Computed values

Formula  Symmetry  Method  Result
AlLaTeO6  P-31c  r2SCAN+rVV10  bulk elastic modulus 154 GPa
VCrO5  P4/n  r2SCAN+U  calculated band gap 0.82 eV